Computed values

formula, symmetry, system, theory, result
Ba2Ir9Al9, P4/nmm, -, r2SCAN+rVV10, mean specific surface energy of the Wulff polyhedron 0.74 J/m²; fraction of the Wulff shape covered by the predominant {hkl} family 76 %; Wulff shape flatness 5.84; elongation ratio of the Wulff shape 1; sphericity Ψ of the equilibrium particle shape 0.57; energy of formation for a particle 5 nanometres in size -0.723 eV atom⁻¹
AsTe2, C2/m, -, r2SCAN+D4, formation energy from the elements 0.1 eV atom⁻¹
Ta5CN4(021) surface, Amm2, -, r²SCAN, surface energy γ 3.1 J/m²
lead tetroxide (Pb3O4), P21/c, -, DD-r2SCANH with spin-orbit coupling, offset of the lowest direct gap above the band gap computed with DD-r²SCANH 0.00 eV
Sm2Te3O12, P-3m1, -, r²SCAN, mean atomic volume 16 Å^3/atom
Ta19C20(120) surface, I4/m, slab: large, "BEEF-vdW, on RPBE's structures", E_ads(O) from BEEF-vdW -0.56 eV
YFe5Sn, P4/nmm, -, r²SCAN, calculated density 7.10 g/cm3; ΔE vs. competing phases 112 meV atom⁻¹; cohesion energy 4.52 eV atom⁻¹; N(EF) 0.79 per eV per atom
Cu3Be3AlSiTe8, P-4, -, r2SCAN+rVV10, shear modulus μ 33 GPa; modulus of elasticity 85 GPa